Calculated properties

Formula & Space group & Method & Result \\
\hline
Sn5S3Se2 & Immm & DFT-PBEsol & volume per atom 24.7 Å3/atom \\
Mg2SSe & I41/amd & DFT-HSE06 & theoretical smallest direct gap 3.194 eV \\
In₃AsS₃ & Cm, monoclinic & SCAN0 & theoretical smallest direct gap 2.108 eV \\
SnAgCuAu & Ama2, orthorhombic & DFT-r2SCAN & volume per atom 17.7 Å3/atom \\